Fe₂CoCu (space group Cmcm, orthorhombic) was studied in BLYP, where its density of states N(E) averaged over approximately EF ± 0.4 eV equals 0.758 states/eV per atom, its spin polarization around the Fermi energy equals -37.93 % and its maximum spin magnetic moment on a single atom equals 2.566 μB.
KSnF₃ (space group Pm3̄m, cubic) was studied in GGA-PBE, where its lowest Γ-point phonon frequency excluding acoustic modes (imaginary reported as negative) equals -167.9 1/cm.
Ga₂SeS (space group P6̄m2, hexagonal) (-1% [11̄00] uniaxial strain) was studied in PBE+D3(BJ), where its average transverse strain equals 0.229 %.
MgAuGa (space group P-62m) was studied in MS2, where its density of states N(E) averaged over approximately EF ± 0.2 eV equals 0.284 states/eV per atom.
Within HSE06@PBE, Sn₂InTaO₆ (space group P4/mmm, tetragonal) is found to have a calculated band gap of 2.7 eV.
HfRu (space group Pm-3m) (on the lattice of HfCo) was studied in CHGNet 0.3.0 (machine-learned potential), where its longitudinal acoustic velocity (polycrystalline average) equals 4.892 km s⁻¹, its isotropic aggregate VS equals 1.684 km s⁻¹ and its Debye temperature derived from elastic moduli equals 227.2 K.
Mo (space group Im3̄m, cubic) (under uniaxial strain of +2.4% in the [111] direction, other dimensions fixed) was studied in PW91, where its density of states N(E) averaged over approximately EF ± 0.2 eV equals 0.631 states/eV per atom and its Fermi velocity averaged over the Fermi surface equals 7.946 10⁵ m/s.
Within r2SCAN+rVV10, SnSiO₄ (space group P2₁2₁2, orthorhombic) (remark: doubtful: it includes the strain energy of another functional's geometry) is found to have an E_form of -2.3 eV/atom.
Within GGA-PBEsol, Hg₃PAs (space group P6̄m2, hexagonal) is found to have a mean atomic volume of 26 Å³/atom.
K2AgF3 (space group P-3m1) was studied in GGA-PBEsol, where its E_form equals -2.1 eV/atom.
Hf2NS (space group P4/mmm) was studied in GGA-PBE, where its calculated density equals 11.51 g/cc, its average nearest-neighbour interatomic distance equals 2.438 angstrom, its lattice parameter along the a axis equals 3.448 angstrom, its lattice constant c equals 4.892 angstrom and its average Hf-site bond length (6 nearest neighbors) equals 2.441 angstrom.
Within GGA-PBEsol, Ag₅PS₄Cl₂ (space group Amm2, orthorhombic) is found to have an E_form of -0.3 eV/atom.